Q: What does DFT-r2SCAN give for the (001) surface of Lu2TiO5 (Pnma) (ending in O over Lu)?
A: The displacement of surface oxygen atoms away from the middle of the slab is -0.05 Å.

Task: estimate the DFT-r2SCAN result for an alpha-dibismuth trimolybdenum dodecaoxide(0 1 0) slab (outermost layer O, subsurface 5 O).
Answer: displacement of surface oxygen atoms away from the middle of the slab 0.02 Å

Q: What does r2SCAN+rVV10 give for the (100) surface of Ba2LaGeSe5 (Cmc21) (ending in Ba2LaGeSe5 over Ba2LaGeSe5)?
A: The displacement of surface barium atoms away from the middle of the slab is -0.26 Å, the displacement of surface lanthanum atoms away from the middle of the slab is -0.16 Å and the displacement of surface germanium atoms away from the middle of the slab is -0.11 Å.

Q: What does DFT-r2SCAN give for the (110) surface of rock-salt InAs (Fm-3m) (ending in half a plane of InAs over InAs)?
A: The displacement of surface arsenic atoms away from the middle of the slab is -0.05 Å and the displacement of surface indium atoms away from the middle of the slab is -0.27 Å.

Q: What does r2SCAN+U give for a SrVP₂O₈(1 0 1) slab (C2/m) (outermost layer 2 O, subsurface 2 O and P)?
A: The displacement of surface oxygen atoms away from the middle of the slab is -0.17 Å.

Task: estimate the DFT-r2SCAN result for an AlBiO₄(3 3 1) slab (Cmmm) (outermost layer O, subsurface BiAlO₂).
Answer: displacement of surface oxygen atoms away from the middle of the slab 0.19 Å

Task: estimate the DFT-r2SCAN result for the (010) surface of Ag2TeS3 (Cc) (ending in S over Ag).
Answer: displacement of surface sulfur atoms away from the middle of the slab 0.01 Å

Q: What does DFT-r2SCAN give for a LiSi₂B(1 0 1) slab (P4₂/nmc) (outermost layer Li, subsurface 2 Si)?
A: The displacement of surface lithium atoms away from the middle of the slab is 0.04 Å.